Calculated properties

compound, space group, system, functional, EA [eV]
Al2 N1 P1(11-20) slab, P3m1, 8.7 Å film, PBE, 3.96